r2SCAN predicts that cubic Fe7Sn (Im-3m) has a formation enthalpy of 0.07 eV atom⁻¹.
r2SCAN gives orthorhombic NaFeO3 (Cmcm) a formation enthalpy of -1.43 eV atom⁻¹.
r2SCAN+rVV10 gives orthorhombic SrCdAlF7 (Pbca) a formation enthalpy of -3.62 eV atom⁻¹.
r2SCAN+U gives orthorhombic FeMoF6 (Pmn21) a formation enthalpy of -2.70 eV atom⁻¹.
r2SCAN gives monoclinic Sr2In3N2 (C2/m) a formation enthalpy of -0.50 eV atom⁻¹.
r2SCAN predicts that orthorhombic Ag2AlSn3Ge3 (Pmma) has a formation enthalpy of 0.04 eV atom⁻¹.
r2SCAN+rVV10 predicts that hexagonal YZr2Te3 (P-6m2) has a formation enthalpy of -1.21 eV atom⁻¹.
r2SCAN+U predicts that monoclinic RuV2O5 (Pc) has a formation enthalpy of -2.03 eV atom⁻¹.
r2SCAN+rVV10 predicts that triclinic NbAsS5 (P-1) has a formation enthalpy of -0.56 eV atom⁻¹.
r2SCAN+U predicts that Fe4F13 (R3) has a formation enthalpy of -2.44 eV atom⁻¹.
r2SCAN predicts that tetragonal YSc2Ge (I4/mcm) has a formation enthalpy of -0.38 eV atom⁻¹.
r2SCAN gives tetragonal Ti2FeN (P4/nmm) a formation enthalpy of -1.08 eV atom⁻¹.